According to a mean-field microkinetic model on optB88-vdW//rev-vdW-DF2 (worse than guessing on published processes), thermal ALD of Ru on Ru(0001) from Ru(cod)(CO)3, then (CH3)2NNH2 (doses: 10 Pa for 2 s then 100 Pa for 10 s, with 5 s purges, cod: 1,5-cyclooctadiene) (remark: this model missed its lab check; the model has no sink for the precursor's carbon, so any that stays limits growth; no growth of Ru, with solid C favoured; that may be false, as this functional puts deposition too far uphill) has a net Ru growth per cycle (100 °C) of 0.00 atoms/nm², a net Ru growth per cycle (200 °C) of 0.00 atoms/nm² and a net Ru growth per cycle (300 °C) of 0.00 atoms/nm².